DFT results

Q: What does r2SCAN-L give for Ir4Pb3Ge in Pmm2 (remark: doubtful: it includes the strain energy of another functional's geometry)?
A: The E_f is 0.10 eV/atom.

Task: estimate the r2SCAN+rVV10 result for Sc2Mn2CSi2 in I4/mmm (remark: doubtful: it includes the strain energy of another functional's geometry).
Answer: E_f -0.58 eV/atom

Q: What does r2SCAN+D3(BJ) give for Y5PtSe4 in I4/mmm (remark: doubtful: it includes the strain energy of another functional's geometry)?
A: The E_f is -1.92 eV/atom.

Q: What does hybrid DFT (HSE06) give for RuIr3Co in C2/m (remark: doubtful: it includes the strain energy of another functional's geometry)?
A: The E_f is -0.02 eV/atom.

Q: What does DFT (LDA) give for Ni2CuAl2 in R3m (remark: doubtful: it includes the strain energy of another functional's geometry)?
A: The E_f is -0.27 eV/atom.

Task: estimate the PET-OMat-S (machine-learned potential) result for AlIn2Ga3PAs5 in R3.
Answer: E_f -0.30 eV/atom

Task: estimate the r2SCAN+D3(BJ)+SOC result for Ta2NbAg6 in R-3m.
Answer: E_f 0.32 eV/atom

Task: estimate the hybrid DFT (HSE06) result for Ga6N3P2As in C222.
Answer: E_f -0.32 eV/atom

Q: What does DFT (r2SCAN) give for In3Ga2PSb4 in R3m?
A: The E_f is -0.18 eV/atom.

Q: What does SCAN give for Sr3Zr2PbO9 in P-3m1?
A: The E_f is -3.05 eV/atom.

Task: estimate the DFT (r2SCAN) result for BaLaPd2P2 in P-3m1.
Answer: E_f -1.29 eV/atom

Q: What does PET-OMAD-S (machine-learned potential) give for Ba2Au3Ge in Pmm2?
A: The E_f is -0.64 eV/atom.

Q: What does PET-OMat-S+D3(BJ) (machine-learned potential) give for SrMg2H6 in P-31m?
A: The E_f is -0.36 eV/atom.

Task: estimate the r2SCAN+rVV10 result for V6Fe7 in R-3m (remark: doubtful: it includes the strain energy of another functional's geometry).
Answer: E_f 0.02 eV/atom

Task: estimate the hybrid DFT (HSE06) result for Sc4In2O in I4/mmm (remark: doubtful: it includes the strain energy of another functional's geometry).
Answer: E_f -1.22 eV/atom

Q: What does DFT (LDA) give for Zr2NiGe2 in C2/m (remark: doubtful: it includes the strain energy of another functional's geometry)?
A: The E_f is -0.83 eV/atom.